At the DFT-PBEsol level, TiTaCSi (#25) shows a heat of formation of -0.32 eV/atom.
According to SevenNet-l3i5 (machine-learned potential), CuNiGaAl (#99) (remark: doubtful: it relaxed to a cell whose proportions differ from the given one's by over 8%) has a heat of formation of -0.35 eV/atom.
According to AM05, SrIn$_{2}$S$_{4}$ (#97) (remark: doubtful: it includes the strain energy of another functional's geometry) has a heat of formation of -0.96 eV/atom.
According to SG4, HfPdGa (#187) has a heat of formation of -0.73 eV/atom.
At the vdW-DF-cx level, Y2MoO6 (I-42m) (remark: doubtful: it includes the strain energy of another functional's geometry) shows a heat of formation of -3.21 eV/atom.
According to rev-vdW-DF2, MgZrPdAl (#216) has a heat of formation of -0.49 eV/atom.
According to DFT-PBEsol, YSc$_{2}$In$_{3}$Te$_{4}$S$_{2}$ (#5) has a heat of formation of -1.03 eV/atom.
At the HSE06+D3(BJ) level, HgHI (#1) shows a heat of formation of -0.33 eV/atom.
At the DFT-r2SCAN level, Li2AgF3 (Immm) shows a heat of formation of -2.40 eV/atom.
At the PET-OMat-S (machine-learned potential) level, Zr$_{3}$Ti$_{3}$Si$_{2}$P (#189) shows a heat of formation of -0.94 eV/atom.
According to rev-vdW-DF2, MgZnTh$_{2}$N$_{4}$ (#25) (remark: doubtful: it includes the strain energy of another functional's geometry) has a heat of formation of -1.20 eV/atom.
At the r2SCAN+D3(BJ)-ATM level, Ag$_{3}$InGa$_{2}$S$_{6}$ (#12) (remark: doubtful: it includes the strain energy of another functional's geometry) shows a heat of formation of -0.55 eV/atom.
According to DFT-PBEsol, Be2Sn2P3As (C2) has a heat of formation of -0.21 eV/atom.
At the r2SCAN-L level, Mg$_{2}$HgZn$_{3}$S$_{6}$ (#156) (remark: doubtful: it includes the strain energy of another functional's geometry) shows a heat of formation of -1.01 eV/atom.
According to DFT-r2SCAN, ordered Sn$_{0.375}$Si$_{0.125}$Ge$_{0.5}$ (#38) has a heat of formation of 0.10 eV/atom.
At the DFT (LDA) level, In$_{2}$GeI$_{4}$ (#12) (remark: doubtful: it includes the strain energy of another functional's geometry) shows a heat of formation of -0.64 eV/atom.